cubic HfOS (#198), (001)-oriented surface, 5.6 Å film
functional: LDA
electron affinity: 3.39 eV

wurtzite GaN (P63mc), (10-10) surface, 8.3 Å film
functional: PBEsol
mean distance to the nearest neighbour: 1.874 Å
distance between the film's outermost nuclei: 6.388 Å
shortest distance between two atoms: 1.812 Å

tetragonal SiO2 (#141), (100)-oriented surface, 7.0 Å film
functional: HSE06@PBE
ionization energy: 8.56 eV
observed: SiO2 (amorphous): ionisation energy = 9.4 eV

orthorhombic CaBi2O6 (#31)
functional: PBEsol
mean electron mass: 0.90 m_e

tetragonal Cs2AgBiBr6 (#123)
functional: PET-OMAD-S (machine-learned potential)
energy of formation: -1.19 eV/atom

rhombohedral ordered Zn0.5Cd0.5Ge0.5Si0.5O3 (#146)
functional: SevenNet-0+D3(BJ) (machine-learned potential)
volume: 10.4 Å³/atom

2H-Ag, (11-20)-oriented surface, 8.6 Å film
functional: PBEsol
surface energy: 1.17 J/m2
observed: Ag (Fm-3m): mean surface energy = 1.14 J/m² (crystal-vapor)

trigonal CdZn2SSe2 (#156), (11-20)-oriented surface, 10.1 Å film
functional: PBEsol+D3
electron affinity: 3.80 eV